{"formula": "C5H9BCl3CuNO3", "sg": "Cc", "xc": "r2SCAN+rVV10", "average volume of nitrogen atoms by Bader partitioning [Å3]": 12.6, "average volume of hydrogen atoms by Bader partitioning [Å3]": 3.7, "average volume of copper atoms by Bader partitioning [Å3]": 10.9, "average volume of boron atoms by Bader partitioning [Å3]": 1.9, "average volume of carbon atoms by Bader partitioning [Å3]": 10.7, "average volume of oxygen atoms by Bader partitioning [Å3]": 17.6}
{"formula": "Ba-Ag-Al compound BaAg2Al", "sg": "P6_3/mmc", "xc": "DFT-r2SCAN", "average volume of barium atoms by Bader partitioning [Å3]": 31.2, "average volume of silver atoms by Bader partitioning [Å3]": 28.2, "average volume of aluminum atoms by Bader partitioning [Å3]": 20.0}
{"formula": "Sc-Mg-Nb compound Sc2MgNb", "sg": "Cmmm", "xc": "DFT-r2SCAN", "average volume of scandium atoms by Bader partitioning [Å3]": 15.3, "average volume of magnesium atoms by Bader partitioning [Å3]": 26.5, "average volume of niobium atoms by Bader partitioning [Å3]": 30.7}
{"formula": "erbium nickel carbide Er4Ni13C4", "sg": "Cmmm", "xc": "DFT-r2SCAN", "average volume of erbium atoms by Bader partitioning [Å3]": 14.4, "average volume of nickel atoms by Bader partitioning [Å3]": 12.8, "average volume of carbon atoms by Bader partitioning [Å3]": 9.3}
{"formula": "La-Mg-Pd-In compound LaMgPd2In4", "sg": "Amm2", "xc": "DFT-r2SCAN", "average volume of lanthanum atoms by Bader partitioning [Å3]": 22.9, "average volume of magnesium atoms by Bader partitioning [Å3]": 8.6, "average volume of palladium atoms by Bader partitioning [Å3]": 24.7, "average volume of indium atoms by Bader partitioning [Å3]": 24.6}
{"formula": "Au-In compound Au5In2", "sg": "C2/c", "xc": "DFT-r2SCAN", "average volume of gold atoms by Bader partitioning [Å3]": 19.9, "average volume of indium atoms by Bader partitioning [Å3]": 15.9}
{"formula": "KSbS2", "sg": "P2/c", "xc": "r2SCAN+rVV10", "average volume of potassium atoms by Bader partitioning [Å3]": 21.0, "average volume of antimony atoms by Bader partitioning [Å3]": 26.8, "average volume of sulfur atoms by Bader partitioning [Å3]": 32.8}
{"formula": "indium sulfide In5S4", "sg": "Pa-3", "xc": "r2SCAN+rVV10", "average volume of indium atoms by Bader partitioning [Å3]": 23.8, "average volume of sulfur atoms by Bader partitioning [Å3]": 30.4}
{"formula": "FrPt2Se3", "sg": "R-3m", "xc": "r2SCAN+rVV10", "average volume of francium atoms by Bader partitioning [Å3]": 41.9, "average volume of platinum atoms by Bader partitioning [Å3]": 21.0, "average volume of selenium atoms by Bader partitioning [Å3]": 28.5}
{"formula": "strontium palladium aluminum silicide Sr3PdAl3Si2", "sg": "P-62m", "xc": "DFT-r2SCAN", "average volume of strontium atoms by Bader partitioning [Å3]": 18.3, "average volume of palladium atoms by Bader partitioning [Å3]": 29.9, "average volume of aluminum atoms by Bader partitioning [Å3]": 17.6, "average volume of silicon atoms by Bader partitioning [Å3]": 33.0}
{"formula": "C8H5CuN7O2", "sg": "P-1", "xc": "r2SCAN+rVV10", "average volume of copper atoms by Bader partitioning [Å3]": 9.4, "average volume of carbon atoms by Bader partitioning [Å3]": 9.9, "average volume of oxygen atoms by Bader partitioning [Å3]": 15.0, "average volume of nitrogen atoms by Bader partitioning [Å3]": 13.0, "average volume of hydrogen atoms by Bader partitioning [Å3]": 6.4}
{"formula": "Ag-Zn compound Ag4Zn5", "sg": "I4/mmm", "xc": "DFT-r2SCAN", "average volume of silver atoms by Bader partitioning [Å3]": 17.6, "average volume of zinc atoms by Bader partitioning [Å3]": 13.7}
{"formula": "Y3MnGa3", "sg": "C2/m", "xc": "DFT-r2SCAN", "average volume of yttrium atoms by Bader partitioning [Å3]": 17.8, "average volume of manganese atoms by Bader partitioning [Å3]": 19.2, "average volume of gallium atoms by Bader partitioning [Å3]": 28.2}
{"formula": "Sc-Hf-Ir-Au compound ScHfIrAu", "sg": "P4mm", "xc": "DFT-r2SCAN", "average volume of scandium atoms by Bader partitioning [Å3]": 10.5, "average volume of hafnium atoms by Bader partitioning [Å3]": 13.0, "average volume of iridium atoms by Bader partitioning [Å3]": 24.5, "average volume of gold atoms by Bader partitioning [Å3]": 24.9}
{"formula": "nickel zinc arsenide Ni2ZnAs", "sg": "P2_1/c", "xc": "DFT-r2SCAN", "average volume of nickel atoms by Bader partitioning [Å3]": 12.1, "average volume of zinc atoms by Bader partitioning [Å3]": 13.1, "average volume of arsenic atoms by Bader partitioning [Å3]": 15.8}
{"formula": "Ba4WN4I2", "sg": "P2_1", "xc": "r2SCAN+rVV10", "average volume of barium atoms by Bader partitioning [Å3]": 27.5, "average volume of tungsten atoms by Bader partitioning [Å3]": 12.3, "average volume of nitrogen atoms by Bader partitioning [Å3]": 18.8, "average volume of iodine atoms by Bader partitioning [Å3]": 54.0}